1. ferroelectric LiNbO₃ (R3c), Ir atom occupying a Nb lattice site (IrNb): DD-RSH-CAM shortest Ir–O separation, defect charge 0 1.80 Å, off-centre displacement of the Ir atom at charge 0 0.15 Å, shortest Ir–O separation, defect charge -1 1.94 Å, off-centre displacement of the Ir atom at charge -1 0.15 Å, shortest Ir–O separation, defect charge -2 2.02 Å, off-centre displacement of the Ir atom at charge -2 0.18 Å